Calculated properties

When Ga_Sn in vacancy-ordered double perovskite rubidium hexachlorostannate(IV) (1 in 4) is calculated with PBE+D3(BJ) (remark: doubtful), the net spin moment of the cell is 0.268 μB and the largest spin moment on one atom is 0.027 μB.
We ran HSE06@PBE on a (11-20) slab of ordered Cd0.5Zn0.5Se (space group P3m1) (10.3 Å film) and found that its electron affinity is 3.92 eV.
When In3PAsSb (space group C2) is calculated with HSE06, the calculated band gap is 0.47 eV.
Experimentally, Mg0.5Zn0.5O (alloy) has a band gap of 4.5 eV (film, metastable solid solution). When a (11-20) slab of ordered Mg0.5Zn0.5O (space group P3m1) (4.9 Å film) is calculated with HSE06, the calculated band gap is 3.81 eV.